Simulation summary

crystal & system & theory & remark & result \\
\hline
bare (100)-oriented Si surface reconstructed into a p(2×2) pattern of tilted dimers & reaction Si3H8 → SiH(SiH3)2* + H*, cell footprint 1.18 nm² & rev-vdW-DF2//r2SCAN+rVV10 & not checked against measurements & energy of the adsorbed products relative to the separated reactants -2.27 eV \\
surface reaction NH₂N_ads → NH₂_ads + N_ads on single-crystal Ru(10-11) & - & optB88-vdW//rev-vdW-DF2 & not checked against measurements & Δ_rE for separately adsorbed species -1.77 eV \\
Cu2O(100) with 5.6 bridging OH per nm² (a model of copper's native oxide), carrying the product of O-H* + Ru(PhEt)(Et-chd) → O-Ru(PhEt)(Et-chd·H)* & reaction Ru(PhEt)(Et-chd·H)* + H2 → RuH(PhEt)* + Et-chd·H2, cell footprint 1.43 nm² & r2SCAN+rVV10 & not checked against measurements; the gaseous product is hardly bound there; the path was followed in a higher electronic state & energy of the adsorbed products relative to the separated reactants -0.05 eV \\
clean molybdenum (110) surface & reaction MoCl5 → MoCl5* (between the inhibitors) at a full inhibitor layer of butylamine (bound by BuNH2 → C4H10N* + ½ H2; 5.9 per nm²), less one molecule per cell,, cell footprint 1.54 nm² & r2SCAN+rVV10 & not checked against measurements & energy of the adsorbed products relative to the separated reactants -5.34 eV \\